Relaxed structures from a DFT study of these cases:
- Zr in place of one Co atom in the top plane of the ferromagnetic Co(0001) surface
- Zr in place of one Co atom 1.9 Å below the ferromagnetic Co(0001) surface
- Zr in place of one Co atom 4.0 Å below the ferromagnetic Co(0001) surface

They can include metastable forms, forms that only their symmetry keeps from distorting, and reference structures, such as a clean host or a free molecule. Many lattices were held, and may come from another functional. Learned potentials proposed many of the starting structures, and made any amorphous part.

A slab (53 Co and 1 Zr atoms, net moment 80.8 μB), relaxed in rev-vdW-DF2 with the first 18 atoms held:
54
Lattice="7.4199 0 0 -3.7099 6.4258 0 0 0 23.5" pbc="T T F"
Co 0 1.428 5.5
Co 2.473 1.428 5.5
Co 4.947 1.428 5.5
Co -1.237 3.57 5.5
Co 1.237 3.57 5.5
Co 3.71 3.57 5.5
Co -2.473 5.712 5.5
Co 0 5.712 5.5
Co 2.473 5.712 5.5
Co 1.237 0.714 7.497
Co 3.71 0.714 7.497
Co 6.183 0.714 7.497
Co 0 2.856 7.497
Co 2.473 2.856 7.497
Co 4.947 2.856 7.497
Co -1.237 4.998 7.497
Co 1.237 4.998 7.497
Co 3.71 4.998 7.497
Co 0.003 1.429 9.511
Co 2.474 1.428 9.512
Co 4.944 1.43 9.511
Co -1.236 3.572 9.517
Co 1.237 3.57 9.512
Co 3.71 3.57 9.512
Co -2.471 5.711 9.517
Co -0.002 5.711 9.517
Co 2.473 5.709 9.511
Co 1.237 0.71 11.494
Co 3.71 0.71 11.494
Co 6.183 0.714 11.477
Co -0.003 2.858 11.494
Co 2.474 2.856 11.491
Co 4.95 2.858 11.494
Co -1.236 4.998 11.505
Co 1.234 4.999 11.494
Co 3.714 4.999 11.494
Co -0.009 1.422 13.479
Co 2.473 1.423 13.504
Co 4.957 1.422 13.479
Co -1.236 3.584 13.531
Co 1.232 3.572 13.504
Co 3.715 3.572 13.504
Co -2.46 5.704 13.531
Co -0.012 5.704 13.531
Co 2.474 5.723 13.479
Co 6.184 0.714 15.449
Co 1.211 0.764 15.439
Co 3.737 0.765 15.438
Co 0.031 2.807 15.439
Co 4.916 2.807 15.439
Co 1.295 4.995 15.439
Co 3.654 4.995 15.439
Co 2.474 2.856 15.472
Zr -1.235 4.997 16.042

A slab (53 Co and 1 Zr atoms, net moment 81.1 μB), relaxed in rev-vdW-DF2 with the first 18 atoms held:
54
Lattice="7.4199 0 0 -3.7099 6.4258 0 0 0 23.5" pbc="T T F"
Co 0 1.428 5.5
Co 2.473 1.428 5.5
Co 4.947 1.428 5.5
Co -1.237 3.57 5.5
Co 1.237 3.57 5.5
Co 3.71 3.57 5.5
Co -2.473 5.712 5.5
Co 0 5.712 5.5
Co 2.473 5.712 5.5
Co 1.237 0.714 7.497
Co 3.71 0.714 7.497
Co 6.183 0.714 7.497
Co 0 2.856 7.497
Co 2.473 2.856 7.497
Co 4.947 2.856 7.497
Co -1.237 4.998 7.497
Co 1.237 4.998 7.497
Co 3.71 4.998 7.497
Co 0 1.428 9.52
Co 2.481 1.435 9.508
Co 4.939 1.435 9.508
Co -1.246 3.574 9.508
Co 1.246 3.574 9.508
Co 3.71 3.57 9.547
Co -2.475 5.703 9.508
Co 0 5.712 9.515
Co 2.475 5.703 9.508
Co 1.27 0.696 11.44
Co 6.15 0.695 11.44
Co 0 2.895 11.44
Co 3.71 0.714 11.503
Co 2.457 2.847 11.526
Co 4.963 2.847 11.526
Co -1.236 4.999 11.503
Co 1.236 4.999 11.502
Co 3.71 5.017 11.526
Co 3.71 3.571 13.53
Co 0 5.713 13.55
Zr 0 1.43 13.63
Co 2.54 1.417 13.55
Co 4.881 1.417 13.55
Co -1.26 3.634 13.55
Co 1.26 3.634 13.55
Co -2.43 5.662 13.551
Co 2.43 5.662 13.551
Co 3.71 0.709 15.518
Co 2.459 2.848 15.475
Co 4.961 2.848 15.475
Co -1.231 5.001 15.518
Co 1.232 5.001 15.518
Co 3.71 5.014 15.475
Co 1.297 0.679 15.695
Co 6.123 0.679 15.695
Co 0 2.926 15.696

A slab (53 Co and 1 Zr atoms, net moment 81.2 μB), relaxed in rev-vdW-DF2 with the first 18 atoms held:
54
Lattice="7.4199 0 0 -3.7099 6.4258 0 0 0 23.5" pbc="T T F"
Co 0 1.428 5.5
Co 2.473 1.428 5.5
Co 4.947 1.428 5.5
Co -1.237 3.57 5.5
Co 1.237 3.57 5.5
Co 3.71 3.57 5.5
Co -2.473 5.712 5.5
Co 0 5.712 5.5
Co 2.473 5.712 5.5
Co 1.237 0.714 7.497
Co 3.71 0.714 7.497
Co 6.183 0.714 7.497
Co 0 2.856 7.497
Co 2.473 2.856 7.497
Co 4.947 2.856 7.497
Co -1.237 4.998 7.497
Co 1.237 4.998 7.497
Co 3.71 4.998 7.497
Co -1.237 3.522 9.447
Co -2.515 5.736 9.447
Co 0.042 5.736 9.447
Co -0.001 1.427 9.531
Co 4.948 1.427 9.531
Co 2.473 5.713 9.531
Co 2.473 1.413 9.56
Co 1.223 3.578 9.56
Co 3.723 3.578 9.56
Co 6.183 0.714 11.541
Co 1.192 0.769 11.546
Co 3.755 0.769 11.546
Co 0.025 2.79 11.546
Co 4.922 2.789 11.546
Co 2.473 2.856 11.541
Zr -1.237 4.998 11.547
Co 1.307 5.009 11.546
Co 3.64 5.009 11.546
Co -0.001 1.427 13.605
Co 2.474 1.407 13.571
Co 4.948 1.427 13.605
Co 1.219 3.58 13.571
Co 3.729 3.58 13.571
Co 2.474 5.713 13.605
Co -1.236 3.523 13.693
Co -2.513 5.735 13.693
Co 0.04 5.735 13.693
Co 2.473 2.856 15.498
Co 1.239 0.729 15.574
Co 3.708 0.729 15.574
Co 6.184 0.714 15.562
Co 0.015 2.85 15.573
Co 4.932 2.85 15.574
Co -1.236 4.998 15.585
Co 1.249 4.988 15.573
Co 3.698 4.988 15.574
